When CaGaH5 (P21) (+1% biaxial strain in the (001) plane) is calculated with DFT-r2SCAN, the a-axis length is 4.658 Å, the cell parameter along the b axis is 4.030 Å, the lattice constant c is 7.980 Å, the calculated density is 2.546 g/cc, the average nearest-neighbor distance is 1.805 Å and the shortest H–neighbor distance in the first coordination shell is 1.558 Å.
When Tl5Br3I2 (C2/m) is calculated with DFT (LDA), the volume is 36.0 Å3/atom.
We ran DFT-HSE06 on trigonal YTiAu2Ge2 (P3m1) (same cell size and shape as YScAu2Ge2) (remark: doubtful: the k-mesh, or the interpolation on it, may be too coarse) and found that its total magnetic moment per atom is 0.18 μ_B/atom.
When tetragonal TiRhNi2 (I4/mmm) (at a pressure of 4.5 GPa) is calculated with DFT-r2SCAN, the D(E) averaged from about 0.2 eV below to about 0.2 eV above EF is 0.629 states/eV per atom, the avg. Fermi velocity vF is 2.635 10⁵ m/s, the degree of spin polarisation around EF is -48.75 % and the largest local magnetic moment (spin contribution) is 0.510 μ_B.